Simulation summary

* O solute at the fcc Rh Σ3 (112)[11̄0] STGB, 1.41 solute atoms/nm²: r²SCAN (remark: this method missed its lab check) segregation energy from its most stable site in bulk Rh (negative if bound) (most stable site) -1.00 eV
* CHNC* → CH* + CN* on Ni-terminated δ-Ni₂Si(100) (b < a < c): rev-vdW-DF2 (remark: not checked against measurements) reaction energy (each species adsorbed separately) -0.50 eV
* [Ag(C₂H₃N₃)(H₂O)₂]⁺ in aqueous solution, distorted T-shaped, singlet, ligand bound by 1 ring N, protonated at ring N; ligand, in any protonation state: 1,2,4-triazole: B3LYP-D4/C-PCM with no outer waters bond length from Ag to the ligand's ring N 2.142 Å, shortest bond length from Ag to water 2.250 Å, longest bond length from Ag to water 2.557 Å
* aqueous-phase oxidation, with HO₂⁻ as the oxidant, of the silicon–germanium bond in the Si(OSiH₃)(GeH₃)₂-GeH₃ cluster used to model SiGe under its native oxide, 3 extra explicit H2O, [etchant] = 1 M, multistep oxidation pathway: LC-ωPBE-D3(BJ)/SMD//B3LYP-D4 (remark: this method missed its lab check) Gibbs energy of the reactant complex relative to the separated reactants (25 °C) 23.7 kJ/mol, Gibbs energy of the intermediate relative to the separated reactants (adduct, 25 °C) 6.1 kJ/mol, Gibbs energy of the second transition state relative to the separated reactants (Ge-O forms, Si-Ge breaks, O-O breaks and H transfer, 25 °C) 42.1 kJ/mol, Gibbs energy of the product complex relative to the separated reactants (25 °C) -441.0 kJ/mol
* near-interface C dangling bond with three Si neighbours in SiO₂ on the polar 4H-SiC surfaces, 0.8 Å into the 4H-SiC from interface 2, the C face, (000-1), of 4H-SiC against SiO2, total charge 0, reaction: C-F + H2O → C-OH + HF: r²SCAN (remark: one path at one site in one model; an end point may not be fully relaxed; the reactants have a lower arrangement; not checked against measurements) energy of the initial state relative to the neutral passivated site alone and H2O in the gas -0.17 eV
* Si(100)-(2×1), with one NH2 and one H on each dimer, and every NH2 on the same side of the row, reaction N-H* + SiMe3(NMe2) → N-SiMe3* + HNMe2 (SiMe3(NMe2) = (dimethylamino)trimethylsilane), 1.18 nm² cell, gas at 10 Pa: transition-state theory on rev-vdW-DF2//r²SCAN+rVV10 (remark: not checked against measurements) Arrhenius activation energy of desorption of the gaseous product (250 °C) 0.29 eV, log10 of the rate constant of desorption of the gaseous product in s⁻¹ (250 °C) 12.9
* a-SiO₂ with an OH site density of 4.1 sites/nm², reaction O-[C5H15N2Si]* + Hf(NMe2)4 → O-Hf(NMe2)3* + [C5H15N2Si]NMe2 (Hf(NMe2)4 = tetrakis(dimethylamido)hafnium) at a full inhibitor layer of tris(dimethylamino)(methyl)silane (bound by SiMe(NMe2)3 + H* → SiC5H15N2* + C2H7N; 1.4 per nm²), surface cell area 1.45 nm², p = 10 Pa: transition-state theory on r²SCAN+rVV10 (remark: not checked against measurements; from a constrained structure, not a true saddle; one patch of a glass that a learned potential made; the slab has a lower form; the true top may be higher; with estimated vibrations) log10 of the prefactor of the reaction from the adsorbed state in s⁻¹ (250 °C) 9.6, log10 of the rate constant of the reaction from the adsorbed state in s⁻¹ (250 °C) -5.1
* Si₀.₅Ge₀.₅(100)-(2×1) bearing one H on each dimer atom, following adsorption of 4.9 HF per square nanometre, 1.23 nm² surface cell: r²SCAN+rVV10 (remark: a rebuilt layer, which a real surface needn't reach; one random arrangement of the alloy) number of broken back bonds in the cell 8
* gas-phase dissociative electron attachment e⁻ + SnF(dmamp) → SnF⁻ + dmamp, dmamp: 1-dimethylamino-2-methyl-2-propoxo: r²SCAN-D4//ωB97X-D3(BJ) (remark: not checked against measurements) thermochemical threshold energy at 0 K 2.80 eV
* the reaction CH3C* → CH3* + C* on Ru(0001): harmonic transition-state theory on optB88-vdW//rev-vdW-DF2 (remark: the same calculation in rev-vdW-DF2 missed its lab check on barriers; a stray imaginary mode, so a lower structure may lie near) log10 of the forward rate constant in s⁻¹ (200 °C) -2.2, log10 of the forward rate constant in s⁻¹ (300 °C) 0.4, log10 of the forward rate constant in s⁻¹ (400 °C) 2.3, log10 of the backward rate constant in s⁻¹ (300 °C, per site at unit coverages) 3.8
* CH₂CCHCH(a) → CH₂CCHC(a) + H(a) on the Ir(111) facet: harmonic transition-state theory on optB88-vdW//rev-vdW-DF2 (remark: the same calculation in rev-vdW-DF2 missed its lab check on barriers) log10 of the forward rate constant in s⁻¹ (200 °C) 8.2, log10 of the forward rate constant in s⁻¹ (300 °C) 9.0, log10 of the forward rate constant in s⁻¹ (400 °C) 9.6, log10 of the backward rate constant in s⁻¹ (300 °C, per site at unit coverages) 8.5
* monoclinic zirconia, As_Zr center, charge 0, spin 1/2, about C1 symmetry, nucleus: Zr with 7 O at 2.04 to 2.27 Å, 3.68 Å from the atom with the most spin: r²SCAN on HSE06 geometries (remark: this charge is never the stable one; the isotropic part lacks core polarization; in a test radical the isotropic part was over 25% off the all-electron value) axial ⁹¹Zr hyperfine coupling b (A∥ = a + 2b) -1.71 MHz